We ran r2SCAN + T-matrix and Boltzmann transport on Er on C's site in 4H-SiC (P63mc) (4H polytype, quasi-cubic (k) C site, charge +2, 1 unpaired electron, Er relaxed off the site, no free-carrier scattering, averaged over directions) (remark: this method missed its lab check on dopants that give free carriers; the defect's scattering is probably a little low; leaves out scattering by the defect's spin or reorientation; rough, as it's largely extrapolated to long waves) and found that its lattice part of the thermal conductivity at 300 K with 1 × 10²¹ defects per cm³ is 25.1 W m-1 K-1.